α-HScO2 (Pnma) was studied in DFT-PBE, where its computed lowest direct band-gap energy E_dir equals 4.670 eV.